* 3R-molybdenum(IV) sulfide (R3m, #160), missing sulfur atom (v_S), position 3a, x/a = 0, y/b = 0, z/c = 0.42: DD-RSH-CAM acceptor ionization energy (0/-) 0.76 eV, Ec − ε(0/-) 0.59 eV